Formula  Space group  System  Functional  Remark  Result
ZnTa2O6  P42/mnm  (001) surface, ending in half a plane of ZnO2 over Ta  r²SCAN  -  Δz of surface Zn (positive away from the slab center) 0.05 Å; Δz of surface O (positive away from the slab center) 0.07 Å
BaNi4O8  R-3m  (0001) surface, ending in half a plane of Ba over 4 O  r²SCAN  -  specific surface energy 0.70 J/m^2
schafarzikite-type ZnSb2O4  -  H interstitial (H_i), in the growth that favours it most  r²SCAN with HSE06 band edges  -  energy of defect formation with the Fermi level at the gap centre 0.75 eV
Ge0.625Cu0.375Se  Pnma, No. 62  random-alloy phase  r²SCAN+rVV10  The cell didn't keep the structure that is given, since its atoms moved up to 1.9 Å from their sites, so its values are those of a distorted form  average volume per atom 20.6 Å^3/atom
Ni2La2GeSi  P-6m2, No. 187  (10-12) slab, terminated by NiGe over 2 La  r²SCAN  -  vacuum work function 3.51 eV
La5Si3N9  Cmce, No. 64  (110) slab, terminated by a half layer of La4N4 over La  r²SCAN  -  E_CBM − ESS (lowest unoccupied surface state) 0.69 eV; direction-averaged surface stress (tensile positive) -0.5 N/m
gamma-Ge3N4  Fd-3m, No. 227  (100) slab, terminated by a half layer of Ge over Ge2N4, from the bulk band edges  HSE  -  ionization potential (IP) 6.89 eV
YCuSe2  C2/m  Mg on Cu's site  HSE  -  (+/0) charge transition level above the VBM 1.91 eV; (+/0) charge transition level below the CBM 0.06 eV
Tl2PbGeS4  P21/c  (30-2) surface, ending in TlPbGeS3 over TlS  r²SCAN+rVV10  -  filled surface-state position with respect to the VB maximum 0.12 eV; direction-averaged surface stress (tensile positive) 0.2 N/m
TaTi3O8  P2, No. 3  (001) slab, terminated by 2 O over Ti and Ta, from the bulk band edges  r²SCAN  -  ionization potential (IP) 4.34 eV
Bi2CaBa2  Cmc21, No. 36  Ba vacancy (VBa), site 4a at 0 0.04 0, in the growth that favours it most  r²SCAN+rVV10 with HSE06 band edges  -  energy of defect formation with the Fermi level at the gap centre 2.18 eV
Ti5Se4  I4/m, No. 87  (310) slab, terminated by Se over Ti, Se and Ti  r²SCAN  -  vacuum work function 3.61 eV
ordered Mg0.75Zn0.25O  P4/mmm, No. 123  Zn self-interstitial (Zn_i)  r²SCAN with HSE06 band edges  further charges may be stable  (2+/+) charge transition level above the VBM 3.72 eV; (2+/+) charge transition level below the CBM 0.80 eV; (+/0) charge transition level above the VBM 4.00 eV; (+/0) charge transition level below the CBM 0.53 eV
AgIn2PSe2  I-4m2  P vacancy  DD-RSH-CAM  further charges may be stable  (+/-) charge transition level above the VBM 1.02 eV; (+/-) charge transition level below the CBM 0.08 eV
SrCaVF6  P-31c  (10-12) surface, ending in 2 F over F, from the bulk band edges  r²SCAN+U  -  ionization potential (IP) 3.87 eV
MoMg3N4  Pmn21, No. 31  C atom occupying a N lattice site (CN), site 4b at 0.23 0.68 0.6  r²SCAN with HSE06 band edges  -  emission linewidth at 300 K for electron capture by the 0 charge state 0.48 eV
NASICON-type AgTi2P3O12  -  (11-20) slab, terminated by 4 O over P and 2 P  r²SCAN  -  specific surface energy 1.02 J/m^2
ZrInCuSe3  Cmcm, No. 63  Nb atom occupying a Zr lattice site (NbZr), in the growth that favours it most  r²SCAN with HSE06 band edges  -  charge-state +1 formation energy (EF at the VB maximum) 0.45 eV; charge-state 0 formation energy (EF at the VB maximum) 0.70 eV; charge-state -1 formation energy (EF at the VB maximum) 1.39 eV
SnSbTe3  P21/m  -  r²SCAN+rVV10  -  formation enthalpy -0.17 eV/atom
beta-FeP4  C2/c, No. 15  (010) slab, terminated by FeP2 over 2 P  r²SCAN  -  vacuum work function 5.14 eV
ordered In0.25Al0.75Sb  P-43m, No. 215  (100) slab, terminated by In (out of InAl) over 2 Sb and, on the other side, terminated by Al (out of InAl) over 2 Sb  r²SCAN+rVV10  -  average surface energy 0.88 J/m^2; E_CBM − ESS (lowest unoccupied surface state) 0.58 eV; mean direction-averaged surface stress (tensile positive) 0.4 N/m
Cu2ZnSnSe3S  P1  F on Se's site, site 1a at 0.16 0.64 0.78, in the growth that favours it most  r²SCAN with HSE06 band edges  further charges may be stable  energy of defect formation with the Fermi level at the gap centre 1.27 eV
SnFeCu2S4  P-42m, No. 111  (110) slab, terminated by S over 2 Cu  r²SCAN  -  vacuum work function 5.47 eV
ZnCuLaP2  P3m1, No. 156  (10-12) slab, terminated by P over Zn and, on the other side, terminated by P over LaCu  r²SCAN  -  average surface energy 0.71 J/m^2; mean direction-averaged surface stress (tensile positive) -0.1 N/m
ordered Mg0.5Cd0.5  Pmma, No. 51  (101) slab, terminated by Mg over Cd  r²SCAN  -  vacuum work function 3.65 eV
ordered W0.5Mo0.5Se2  P-6m2, No. 187  Re atom occupying a W lattice site (ReW), in the growth that favours it most  r²SCAN+rVV10 with HSE06 band edges  -  energy of defect formation with the Fermi level at the gap centre 0.63 eV
Si  -  C–Al defect pair (C_i–Al_Si)  HSE  Al_Si–C_i can rearrange into a lower defect  complex binding energy (positive if bound) for EF = Ev + Eg/2 0.76 eV; complex binding energy (positive if bound) for n-type limit, EF = Ec 0.40 eV; complex binding energy (positive if bound) for neutral pair from neutral constituents 1.33 eV
CuRh3Mg4  I4/mmm, No. 139  (101) slab, terminated by a half layer of Cu over Mg  r²SCAN  -  specific surface energy 1.64 J/m^2
Lu2Sn2O7  Fd-3m  Lu vacancy, in the growth that favours it most  r²SCAN with HSE06 band edges  -  charge-state +3 formation energy (EF at the VB maximum) 4.72 eV; charge-state +2 formation energy (EF at the VB maximum) 4.91 eV; charge-state 0 formation energy (EF at the VB maximum) 5.86 eV; charge-state -2 formation energy (EF at the VB maximum) 8.24 eV; charge-state -3 formation energy (EF at the VB maximum) 9.56 eV
ScCuBaS3  Cmcm, No. 63  F atom occupying a S lattice site (FS), site 4c at 0 0.94 0.25, in the growth that favours it most  r²SCAN with HSE06 band edges  -  energy of defect formation with the Fermi level at the gap centre 1.21 eV
SrPtIn  Pnma  neutral In vacancy, In-rich  r²SCAN  -  E_form 1.66 eV
CoGa2F9  C2/m  (001) surface, ending in half a plane of F over Ga, from the bulk band edges  r²SCAN+U  -  electron affinity χ 8.47 eV